Computed values

| formula | symmetry | case | theory | result |
|---|---|---|---|---|
| ordered Ba₀.₅Sr₁.₅Au₂Sn | C2 | - | rev-vdW-DF2 | DOS within ~0.4 eV of EF 0.377 states/eV per atom |
| Zr₃C₂As | P6₃/mmc | - | vdW-DF3-opt1 | DOS within ~0.4 eV of EF 0.352 states/eV per atom |
| Hf2Zr4Ni3Ru3 | I4/mmm | - | HSE06 | DOS within ~0.4 eV of EF 0.584 states/eV per atom; Γ-point frequency of the computational cell's topmost phonon branch 220.7 1/cm |
| ZrTiN | Cmmm | - | LDA | DOS within ~0.4 eV of EF 0.573 states/eV per atom |
| Ba₄LiZn₃Ge₄ | I-42m | - | PBEsol | DOS within ~0.4 eV of EF 0.363 states/eV per atom; GH 21.48 GPa; polycrystalline Young's modulus (Hill) 52.75 GPa; elastic constant C11 79.56 GPa; elastic constant C12 5.10 GPa; elastic constant C13 21.19 GPa |
| ordered ZrHfSi₀.₂₅Ge₀.₇₅ | I4mm | - | HSE06 | DOS within ~0.4 eV of EF 0.549 states/eV per atom |
| Ta3Nb5Pt2 | Amm2 | - | r2SCAN+D3(BJ) | DOS within ~0.4 eV of EF 0.988 states/eV per atom; E_mix (ref. Ta₄Pt and Nb₄Pt, both Fmmm) 3.470 meV per atom |
| LaLuCo₂Si₂ | Imma | -1.2% uniaxial strain along [100] | PBEsol | DOS within ~0.4 eV of EF 0.617 states/eV per atom; strain energy 0.499 meV per atom |